DFT results

rev-vdW-DF2 run on α-cristobalite SiO₂(101) slab bearing 4.9 single silanols (≡Si-OH) per square nanometer of surface, band of the C-C stretch of CH3 bonded to C (one mode per cell) at the reacting site after the step Hf-O-H* + ZnEt2 → Hf-O-ZnEt* + C2H6 (earlier: HfCl4 binds at O-H and loses Cl as HCl, then H2O replaces the grafted group's Cl with OH, releasing HCl (three times)), supercell cross-section 1.6 nm² (remark: the product may have lower forms) finished: ⟨d⟩ of the stretching bonds = 1.535 angstrom